Computed values

orthorhombic In3Mg20Ba6 in Imm2 | r²SCAN | modulus of elasticity in shear: 22 GPa | E: 53 GPa
D022 Ga3Hf in I4/mmm | r²SCAN | modulus of elasticity in shear: 83 GPa | E: 200 GPa
RaSr2(O2)3 in C2/m | r²SCAN | modulus of elasticity in shear: 38 GPa | E: 97 GPa
UZrN2 in R-3m | r²SCAN | modulus of elasticity in shear: 130 GPa | E: 328 GPa
cubic LuK3F6 in Ia-3 | r²SCAN | modulus of elasticity in shear: 13 GPa | E: 34 GPa
SnGe17As2 in R3m | r2SCAN+rVV10 | modulus of elasticity in shear: 44 GPa | E: 107 GPa
B19 IrMo | r²SCAN | modulus of elasticity in shear: 182 GPa | E: 462 GPa
triclinic W8MnCu6PbO32 in P1 | r2SCAN+U | modulus of elasticity in shear: 49 GPa | E: 130 GPa
monoclinic Zn3Ge5Re4O6N10 in Cm | r²SCAN | modulus of elasticity in shear: 120 GPa | E: 309 GPa
tetragonal Nb4Ba2O7 in I4/mmm | r²SCAN | modulus of elasticity in shear: 87 GPa | E: 221 GPa
cubic ZnBiBa2O6 in Fm-3m | r²SCAN | modulus of elasticity in shear: 42 GPa | E: 112 GPa
triclinic Ga2Pd19Te30Br6 in P-1 | r2SCAN+rVV10 | modulus of elasticity in shear: 16 GPa | E: 43 GPa
trigonal Sn2In3Zn2N7 in P3 | r2SCAN+rVV10 | modulus of elasticity in shear: 59 GPa | E: 155 GPa
triclinic InMn2SbO6 in P-1 | r2SCAN+U | modulus of elasticity in shear: 50 GPa | E: 131 GPa
trigonal Cd2Ti4C3 in P-3m1 | r²SCAN | modulus of elasticity in shear: 77 GPa | E: 194 GPa
tetragonal Cd3Hg2Au4 in I4/mmm | r²SCAN | modulus of elasticity in shear: 4 GPa | E: 12 GPa
TiPt5Ga in P4/mmm | r²SCAN | modulus of elasticity in shear: 98 GPa | E: 255 GPa
CuAlTe2 in P-4m2 | r²SCAN | modulus of elasticity in shear: 27 GPa | E: 70 GPa
triclinic P15S2 in P-1 | r2SCAN+rVV10 | modulus of elasticity in shear: 19 GPa | E: 46 GPa
orthorhombic In6Rh3Te in Fmm2 | r²SCAN | modulus of elasticity in shear: 43 GPa | E: 113 GPa
rhombohedral Ti8C3N4 in R-3m | r²SCAN | modulus of elasticity in shear: 181 GPa | E: 439 GPa
Ru8Al3Ge4Si3 in P4/nmm | r²SCAN | modulus of elasticity in shear: 117 GPa | E: 296 GPa
tetragonal Hg2Os2Zr3 in I4/mmm | r²SCAN | modulus of elasticity in shear: 50 GPa | E: 133 GPa
La2OTe2 in Ibam | GGA-PBEsol | modulus of elasticity in shear: 24 GPa | E: 63 GPa
tetragonal Zr3Se in P42/n | r²SCAN | modulus of elasticity in shear: 54 GPa | E: 140 GPa
tetragonal ZnBeFe14 in P4/mmm | r²SCAN | modulus of elasticity in shear: 51 GPa | E: 138 GPa
triclinic ordered Hf0.5Zr0.5O2 in P-1 | r²SCAN | modulus of elasticity in shear: 74 GPa | E: 194 GPa
cubic NbCuBa2O6 in Fm-3m | r²SCAN | modulus of elasticity in shear: 87 GPa | E: 218 GPa
FeCoPd in P4mm | r²SCAN | modulus of elasticity in shear: 76 GPa | E: 201 GPa
In2P3N7 in Cmc21 | r²SCAN | modulus of elasticity in shear: 57 GPa | E: 147 GPa
rhombohedral TaInMn2O6 in R3 | r2SCAN+U | modulus of elasticity in shear: 71 GPa | E: 189 GPa
orthorhombic CoFeTaTiAs2 in Pmn21 | r²SCAN | modulus of elasticity in shear: 104 GPa | E: 265 GPa